First-principles data

formula, system, method, remark, result
densified amorphous SiO2 network, "one NO molecule, at one cell's bottleneck, in a ring of 9 Si and 9 O atoms, centred 2.04 Å from the nearest atom of the undisturbed glass, closest contact N to O 2.23 Å, at the transition state", r2SCAN+rVV10, the glass is a bond-switching model; the search can miss sites where the gas takes an electron or reacts, "highest harmonic frequency of the guest (host atoms fixed) 1920 cm-1; guest harm. vib. freq. (2nd highest, glass fixed) 340 cm-1; 3rd highest harmonic frequency of the guest (host atoms fixed) 330 cm-1; harmonic vibrational frequency of the guest's 4th highest mode with the glass atoms frozen 210 cm-1; harmonic vibrational frequency of the guest's 5th highest mode with the glass atoms frozen 130 cm-1"
O vacancy near the o-Hf0.5Zr0.5O2(100)/a-SiO2 interface, "3.0 Å into the amorphous SiO2 from interface 1, at a site bonded to 2 Si", HISS, one site in one model; the same calculation in HSE06 missed its lab check, (+2/0) charge transition level above the VBM of orthorhombic Hf0.5Zr0.5O2 3.00 eV